{"compound": "SrLuAuS3", "space_group": "Cmcm", "method": "DD-r2SCANH+SOC", "calculated band gap [eV]": 2.95}
{"compound": "ullmannite-type IrSbSe", "space_group": "P213", "method": "hybrid DFT (HSE06)", "calculated band gap [eV]": 1.91}